First-principles data

Formula	Space group	Case	Method	Remark	Result
TlNaFr2Cl6	Fm-3m, No. 225	neutral antisite sodium on the thallium sublattice, 40-atom cell	HSE06	doubtful: the cell's symmetry or starting geometry may have kept it from a lower structure	computed gap between filled and empty levels 0.000 eV; net spin moment of the cell 2 μB; largest spin moment on one atom 0.264 μB
monoclinic barium bismuthate	C2/m, No. 12	potassium at the barium position, 1 in 6	r2SCAN	-	computed gap between filled and empty levels 0.000 eV
CoLiSO4F	P-1, No. 2	iron at the cobalt position (site 1 of 2), 1 in 4	HSE12	-	computed gap between filled and empty levels 4.473 eV; net spin moment of the cell 13 μB; largest spin moment on one atom 3.606 μB
In2Al2PSb3	Pm	-	AM05	-	computed gap between filled and empty levels 0.022 eV